Calculated properties

Q: What does r2SCAN+rVV10 give for Ba₂Bi₄Sb [No. 139]?
A: The barium 5d density of states at the Fermi energy per eV per barium atom is 0.32, the bismuth 6s density of states at the Fermi energy per eV per bismuth atom is 0.040, the bismuth 6p density of states at the Fermi energy per eV per bismuth atom is 0.63, the antimony 5s density of states at the Fermi energy per eV per antimony atom is 0.046 and the antimony 5p density of states at the Fermi energy per eV per antimony atom is 0.82.

Q: What does r2SCAN+rVV10 give for C₁₄H₈ClCuN₅O₄ [No. 9]?
A: The number of 2p electrons per nitrogen atom in filled states is 3.7, the nitrogen 2p band centre (filled states only, valence band top at zero) is -4.16 eV, the number of 1s electrons per hydrogen atom in filled states is 0.7, the hydrogen 1s band centre (filled states only, valence band top at zero) is -5.69 eV, the number of 3p electrons per chlorine atom in filled states is 1.4 and the chlorine 3p band centre (filled states only, valence band top at zero) is -7.62 eV.

Q: What does DFT-r2SCAN give for the 99Ru Mössbauer spectrum of Sr3Co2RuO9 [P1]?
A: The Ru Mössbauer isomer shift with respect to ruthenium metal is 0.23 mm/s, the Ru Mössbauer quadrupole coupling constant e²qQ is -0.31 mm/s, the Ru-site Vzz is -3.98 ×10²¹ V/m² and the EFG asymmetry (Ru) is 0.47.

Task: estimate the DFT-r2SCAN result for Ca₄Ga₅La [No. 123].
Answer: average volume per atom 24.8 Å³/atom

Task: estimate the r2SCAN+rVV10 result for Ba3PtSe2 [Immm].
Answer: modulus of elasticity in shear 22.5 GPa, Young's modulus (Y) 57.1 GPa, ν 0.27, volumetric mass density 6.10 g/cm³, inverse volume compressibility 40.9 GPa and universal anisotropy index A^U 1.2

Q: What does DFT-r2SCAN give for NaEuBO3 [C2/m]?
A: The average volume per atom is 12.1 Å³/atom.

Task: estimate the DFT-r2SCAN result for Ge₄RhSr₂Zn₃ [No. 115].
Answer: real part ε1 of the complex permittivity for 633 nm light -3.6 and dielectric loss factor ε″ at 633 nm wavelength 9.6

Q: What does DFT-r2SCAN give for Au₂Fe [No. 139]?
A: The ΔHf is 0.05 eV per atom.

Q: What does DFT-r2SCAN give for La2Ni4AlP3 [P-4m2]?
A: The ΔHf is -0.98 eV per atom.

Q: What does r2SCAN+rVV10 give for AgCsSSe₂Zr [No. 11]?
A: The Zr-site Vzz is -5.74 ×10²¹ V/m², the EFG asymmetry (Zr) is 0.35, the magnitude of e²qQ/h at the Zr site is 24.4 MHz, the highest Zr NQR frequency is 7.16 MHz, the S-site Vzz is 5.94 ×10²¹ V/m² and the EFG asymmetry (S) is 0.80.

Task: estimate the DFT-r2SCAN result for Ca₃Ni₄P₄ [No. 71].
Answer: minimum Ni–P interatomic distance 2.18 Å, minimum Ca–P interatomic distance 2.93 Å and minimum Ca–Ni interatomic distance 2.97 Å

Q: What does r2SCAN+rVV10 give for Cs₄Se₅U [No. 79]?
A: The calculated direct gap Eg^dir is 0.86 eV and the calculated band gap in the presence of spin-orbit coupling is 0.64 eV.